{"compound": "α-AlF3(01-12) at the pentacoordinated surface site", "system": "top Al atom (originally bonded to 5 F) carrying 1 NH3, surface area of 1.92 nm² per cell", "method": "r²SCAN+rVV10", "Bader charge of the Al atom [e]": 2.64, "total Bader charge on the ligands [e]": 0.05, "outward relaxation of the Al atom [angstrom]": 0.20, "bond length from the Al atom to its nearest bonded surface atom [angstrom]": 1.79, "remaining surface coordination of the Al atom, ligands excluded": 5}
{"compound": "pristine Ru(0001)", "system": "reaction C6H9* + H2 → hexyne + H* at a full inhibitor layer of 3-hexyne (bound by hexyne → C6H9* + ½ H2; 3.2 per nm²), 1.57 nm² surface unit cell, gas-phase pressure of 10 Pa", "method": "transition-state theory on optB88-vdW//r²SCAN+rVV10", "remark": "r2SCAN+rVV10 missed its lab check on layers' densities and losses", "Arrhenius activation energy for product desorption into the gas phase at 250 °C [eV]": 2.26, "log10 of the desorption rate constant of the gaseous product in s⁻¹ at 250 °C": -2.1}
{"compound": "amorphous In-Ga-Zn-O (In:Ga:Zn = 1:1:2)", "system": "O atom (bonded to 1 In, 1 Ga and 2 Zn; 3.24 Å from the defect) at interstitial H (charge +1; as a hydroxyl; nearest metals Zn at 2.5 Å, Zn at 2.6 Å, In at 2.7 Å, In at 2.8 Å and Ga at 2.9 Å)", "method": "r2SCAN meta-GGA", "remark": "not checked against measurements; a learned potential made the glass; includes a lasting rearrangement of the glass; without the cell's charged background, about 0.2 eV higher per unit of positive charge; with the core hole its sign may differ", "O 1s binding energy shift in the initial-state approximation, relative to the O mean in the pristine film [eV]": 0.61, "initial-state oxygen 1s core-electron binding energy minus that of the same atom without the defect [eV]": 0.24}
{"compound": "initially unpassivated, dimerized germanium (100) in the buckled p(2×2) structure, after adsorbing 9.4 fluorine atoms per nm²", "system": "surface area of 1.28 nm² per cell", "method": "r²SCAN+rVV10", "remark": "a rebuilt layer, which a real surface needn't reach; this method missed its lab check on level shifts", "E_vac(modified) − E_vac(unmodified), each relative to the potential deep in the slab [eV]": 2.32}
{"compound": "gaseous AlMe2(OSiMe3)", "system": "name: dimethyl(trimethylsiloxo)aluminium", "method": "r²SCAN-D4//ωB97X-D3(BJ)", "remark": "not checked against measurements", "VIE [eV]": 8.79, "ionization energy (adiabatic) [eV]": 8.63}
{"compound": "aqueous cleavage of the Si-Si bond of SiH2(OH)-SiH2CH3 (a cluster model of carbon-doped silicon) by HF2⁻", "system": "1 M etchant, 3 more waters treated explicitly, associative channel", "method": "ωB97M-V/C-PCM//B3LYP-D4", "remark": "this method missed its lab check; the change with temperature is unreliable", "log10 k (Eyring, per bond, k in s⁻¹, 80 °C, 1 M etchant)": -1.9}
{"compound": "amorphous In-Ga-Zn-O (In:Ga:Zn = 2:1:2)", "system": "O atom (bonded to 1 In and 2 Ga; 2.96 Å from the defect) at an O vacancy (charge 0; the missing O was bonded to 1 In and 2 Ga; nearest metals Ga at 1.6 Å, Ga at 1.6 Å, In at 2.7 Å, Ga at 3.2 Å and Zn at 3.3 Å)", "method": "HSE06 on r²SCAN geometries", "remark": "such values missed their lab check; a learned potential made the glass; the sign means little, as η is near 1", "¹⁷O QCC (C_Q) [MHz]": 4.92}
{"compound": "amorphous Al2O3 with 7.2 OH/nm²", "system": "reaction O-H* + Mo(NtBu)2(NMe2)2 → O-Mo(NtBu)2(NMe2)* + HNMe2 (Mo(NtBu)2(NMe2)2 = bis(tert-butylimido)bis(dimethylamido)molybdenum) at a full inhibitor layer of bis(dimethylamino)dimethylsilane (bound by SiMe2(NMe2)2 + H* → SiC4H12N* + C2H7N; 1.8 per nm²), A = 1.11 nm² per cell", "method": "rev-vdW-DF2//r²SCAN+rVV10", "remark": "not checked against measurements; one patch of a glass that a learned potential made; the separated products may be too high; the slab has a lower form", "E(separated products) − E(separated reactants) [eV]": 0.45}
{"compound": "InGaZnO4 (IGZO)", "space_group": "P2/m, monoclinic", "system": "nearest-neighbor Al_Zn–V_In pair, ordered cations, ground-state configuration in each charge state", "method": "HSEsol", "remark": "not checked against measurements", "transition level ε(-/2-) measured from the VBM [eV]": 1.17, "linear pressure coefficient of ε(-1/-2) − E_VBM [meV/GPa]": -4, "d[E_C − ε(-1/-2)]/dP [meV/GPa]": 27}
{"compound": "the reaction CH3C(O)O* → CH2C(O)O* + H* on Mo(321)", "method": "optB88-vdW//rev-vdW-DF2", "remark": "not checked against measurements", "Δ_rE for separately adsorbed species [eV]": -0.15}
{"compound": "amorphous In-Ga-Zn-O (In:Ga:Zn = 5:1:6)", "system": "Zn atom (bonded to 5 O; to 4 O without the defect; 3.27 Å from the defect) at interstitial H (charge -1; as a hydroxyl; nearest metals Zn at 2.4 Å, Zn at 2.5 Å, In at 2.5 Å, Zn at 2.5 Å and In at 2.9 Å)", "method": "r2SCAN meta-GGA", "remark": "not checked against measurements; a learned potential made the glass; metals trap two of the electrons, and in HSE06 such forms are almost never as stable as charge +1; includes a lasting rearrangement of the glass; without the cell's charged background, about 0.2 eV higher per unit of positive charge; with the core hole its sign may differ", "Zn 1s binding energy shift in the initial-state approximation, relative to the Zn mean in the pristine film [eV]": -0.25, "initial-state zinc 1s core-electron binding energy minus that of the same atom without the defect [eV]": -0.33}
{"compound": "tetragonal (P42/nmc) ZrO2 with Ca on 3.12% of the cation sites and compensating vacancies on 1.56% of the O sites", "system": "clamped to the polar phase's (001) plane at -2% biaxial strain, in its own lowest orientation, one quasi-random Zr31CaO63 cell", "method": "DFT (PBEsol)", "remark": "not checked against measurements", "smallest of the three pseudocubic lattice parameters [angstrom]": 4.953, "intermediate edge length of the pseudocubic cell [angstrom]": 5.115, "longest pseudocubic lattice constant [angstrom]": 5.154}
{"compound": "α-cristobalite SiO2(101) with 4.9 single silanols per nm²", "system": "N atom (in C9H23HfN2O; bonded to 2 C and Hf; one of 2 alike) of the adsorbed product of the step O-Hf(NEtMe)3* + iPrOH → O-Hf(NEtMe)2(OiPr)* + HNEtMe (earlier: Hf(NEtMe)4 binds at O-H and loses NEtMe as HNEtMe), coverage 0.61 per nm²", "method": "PBEsol ΔSCF on r²SCAN+rVV10 geometries", "remark": "not checked against measurements; the product may have lower forms", "N 1s BE shift with respect to N attached to 2 C and one Hf in gas-phase tetrakis(ethylmethylamino)hafnium [eV]": -0.13}
{"compound": "gaseous trifluoroacetic acid (CF3COOH)", "system": "C atom (bonded to 2 O and C), gas phase, single molecule", "method": "r²SCAN on r²SCAN+rVV10 geometries", "ground-state partial charge on C from Bader analysis [e]": 1.72, "Bader charge of C with the core hole (hole charge included) [e]": 0.61}
{"compound": "monoclinic hafnia", "space_group": "P2_1/c, monoclinic", "system": "nearest-neighbor F_O–H_i pair, charge -1, spin 1/2, on the O site with 3 Hf at a mean 2.08 Å, about C1 symmetry, nucleus: F with 1 H at 2.14 Å and 3 Hf at 2.18 to 2.27 Å, part of the defect, 2.19 Å from the atom with the most spin", "method": "PBEsol on HSE06 geometries", "remark": "this charge is never the stable one", "Voronoi spin population of the atom [electrons]": 0.007}
{"compound": "interstitial oxygen in amorphous indium gallium oxide (In:Ga = 1:1)", "system": "peroxide dumbbell when relaxed at charge 0, O–Ga 1.93/1.94 Å at one end, O–Ga 1.98 Å and O–In 2.15 Å at the other", "method": "HSE06 hybrid DFT", "remark": "a learned potential made the glass; not checked against measurements, and a related check on crystals missed; a single hole may be bound too weakly; one site in one model; includes a lasting rearrangement of the glass", "correlation energy U including structural relaxation [eV]": -0.24}
{"compound": "gaseous Rh(OMe)", "system": "name: methoxorhodium", "method": "CCSD(T)//ωB97X-D3(BJ)", "remark": "not checked against measurements", "VIE [eV]": 7.97, "first adiabatic ionization energy (cation relaxes to a rearranged structure) [eV]": 6.94, "electron affinity at the fixed neutral geometry [eV]": 1.03}
{"compound": "MeCHO adsorbed on TiN(111), with a full layer of O in the places of the next N", "system": "coverage 1.08 per nm², intact", "method": "r²SCAN+rVV10", "remark": "an idealized termination; a bond of the surface opens", "closest bonding distance of adsorbate O to surface Ti [angstrom]": 1.95, "largest change in C–O bond distance upon adsorption [angstrom]": 0.056, "largest change in C-C bond length on adsorption [angstrom]": -0.027, "largest change in C–H bond distance upon adsorption [angstrom]": -0.020}
{"compound": "Si-doped Pbcn Hf0.5Zr0.5O2 (3.12 cat.% Si)", "system": "σ = 0, single SQS configuration, Zr16Hf15SiO64", "method": "DFT (PBEsol)", "remark": "not checked against measurements", "smallest of the three pseudocubic lattice parameters [angstrom]": 4.930, "intermediate edge length of the pseudocubic cell [angstrom]": 5.169, "longest pseudocubic lattice constant [angstrom]": 5.652}
{"compound": "a shorted capacitor of tetragonal (P4mm) BaTiO3 (001) between TiN(001) electrodes", "system": "16 cation planes thick, ending in TiO2 below and BaO above, rock-salt TiN strained to fit the film, abrupt single-domain model, polarized away from the top interface, at the interface that the polarization points toward", "method": "r²SCAN+rVV10", "remark": "not checked against measurements; the electrode is strained by up to 6.1%", "distance along the interface normal from the film's last cations to the 1st electrode layer [angstrom]": 2.10, "buckling of the first electrode layer [angstrom]": 0.24, "Bader charge summed over the near half of the electrode, per interface area [e/nm²]": 2.25, "average net Bader charge of the outermost O in the film [e]": -1.30, "maximum height of the film's O atoms above its outermost cation plane [angstrom]": 0.04}
{"compound": "monoclinic HfO2(010) between Pt(111) electrodes", "system": "O atom (bonded to 4 Hf at 2.07 to 2.33 Å; 4.1 Å into the monoclinic HfO2(010) from the electrode's outer plane) in a stack", "method": "r2SCAN meta-GGA", "remark": "one small model of the interface", "Bader partial charge q of oxygen (ground state) [e]": -1.39, "electron gain on the core-hole atom in bands within about 1 eV of the Fermi level": 0.00}
{"compound": "clean copper (100) surface", "system": "ordered monolayer of the thiol C12H23F3S (R-SH → RS* + ½ H2, R = 12,12,12-trifluorododecyl), 3.16 molecules/nm², 1 per cell", "method": "optB88-vdW on rev-vdW-DF2 geometries", "remark": "this kind of calculation missed its lab check; without the metal adatoms that real thiolates bind; such changes were mostly too negative; noisy by about 0.05 eV", "work function shift relative to the uncoated surface [eV]": -0.71}
{"compound": "HCN* decomposition to CN* + H* over Mo/N-terminated β-Mo2N(001)", "method": "harmonic transition-state theory on optB88-vdW//rev-vdW-DF2", "remark": "the same calculation in rev-vdW-DF2 missed its lab check on barriers", "log10 of the rate constant of the forward reaction in s⁻¹ at 200 °C": 10.4, "log10 of the rate constant of the forward reaction in s⁻¹ at 300 °C": 10.9, "log10 of the rate constant of the forward reaction in s⁻¹ at 400 °C": 11.2, "log10 of the reverse rate constant in s⁻¹ at 300 °C, per site at unit coverages": 8.3, "log10 of the reactive sticking coefficient at 300 °C": 0.0}
{"compound": "Si0.5Ge0.5(100) passivated with OH on the Si end and H on the Ge end of every dimer, switching sides from one dimer to the next in the row", "system": "O atom (in C2H4O2; bonded to C, and to Si of the surface) of reacted acetic acid (inserted into a surface Ge-Si bond), surface coverage 0.82 nm⁻²", "method": "PBEsol ΔSCF on r²SCAN+rVV10 geometries", "remark": "one random arrangement of the alloy; other products may be lower", "O 1s XPS binding energy referred to the vacuum level of the surface before adsorption and calibrated to a single measured peak [eV]": 536.33}
{"compound": "gas-phase ion-pair formation e⁻ + AlEt2Cl → AlEt2⁺ + Cl⁻ + e⁻", "method": "CCSD(T)//ωB97X-D3(BJ)", "remark": "not checked against measurements", "thermochemical reaction threshold ΔE(0 K) [eV]": 7.81}
{"compound": "CuAl2 (copper dialuminide)", "space_group": "I4/mcm, tetragonal", "system": "Ti_Al-C_i pair, θ phase structure, 96-site supercell, 2.07 Å apart, sharing 3 host neighbours, C beside 4 Al", "method": "r2SCAN meta-GGA", "remark": "not checked against measurements; the interaction reaches far, so further shells and periodic images may matter; may not be converged with the k-mesh", "binding energy of the complex (positive if association is favoured) [eV]": 0.104}
{"compound": "Si (silicon)", "space_group": "Fd-3m, cubic", "system": "ordered substitutional alloy with Be occupying 1/16 of the Si sites, electrically neutral F-43m cell of Si15Be, shear loading along [11-2] on (111), fully relaxed apart from the imposed shear", "method": "r2SCAN meta-GGA", "shear-induced dilatation at 42% shear strain [%]": -6.3}
{"compound": "electron-induced loss of a singly charged fluorine cation from gas-phase TiHF3 leaving neutral TiHF2 and 2 free electrons", "method": "CCSD(T)//ωB97X-D3(BJ)", "remark": "not checked against measurements", "thermochemical reaction threshold ΔE(0 K) [eV]": 23.35}
{"compound": "the gas-phase dissociative electron attachment e⁻ + HfF(NMe2)3 → Hf(NMe2)3 + F⁻", "method": "ωB97M-V//ωB97X-D3(BJ)", "remark": "not checked against measurements", "thermochemical reaction threshold ΔE(0 K) [eV]": 3.81}
{"compound": "L12 TiPt3", "system": "r²SCAN geometry", "method": "r2SCAN meta-GGA", "average Fermi velocity [×10⁵ m/s]": 4.83}
{"compound": "SiH(ads) layer on NiSi(010) (Ni/Si-term., b < a < c)", "system": "in-plane cell area 1.16 nm²", "method": "RPBE//rev-vdW-DF2", "remark": "not checked against measurements; lies above a mixture of thinner and denser layers in rev-vdW-DF2", "average formation energy per adsorbate with respect to SiH4 and H2 gases, 3.5 adsorbates/nm² [eV]": -0.61, "average formation energy per adsorbate with respect to SiH4 and H2 gases, 8.7 adsorbates/nm² [eV]": -0.40, "average formation energy per adsorbate with respect to SiH4 and H2 gases, 10.4 adsorbates/nm² [eV]": -0.23}
{"compound": "clean C54-TiSi2(001)", "system": "bis(cyclopentadienyl)dimethylhafnium adsorbed, A = 1.57 nm² per cell", "method": "r²SCAN+rVV10", "remark": "not checked against measurements; a lower, reacted state exists; the slab has a lower form", "adsorption energy of the intact molecule, negative when bound [eV]": -1.44}